Calculated properties

compound	system	theory	remark	+1/0 trap level above the silicon valence band edge [eV]
oxygen vacancy (V_O) in the vicinity of the SiO2/Si(110) interface	distance to interface 2 = 5.5 Å, in a-SiO2, Si coordination number 2	HISS	one site in one model; one charge is only metastable; the same calculation in HSE06 missed its lab check	-1.16